First-principles data

Compound, Space group, Method, E(lowest non-altermagnetic order) − E(lowest altermagnetic order) [meV per magnetic atom], Average altermagnetic spin splitting [eV], Maximal altermagnetic spin-splitting energy [eV]
Fe2OCl2, Fddd, PBE+U, 9.6, 0.072, 0.30
iron oxychloride, P4_2/m, r2SCAN+rVV10, 8.1, 0.094, 0.42
Mn2F5, Pc, r2SCAN+U, 15.2, 0.007, 0.02
VFe2O5, C2/c, PBE+U, 60.1, 0.111, 0.44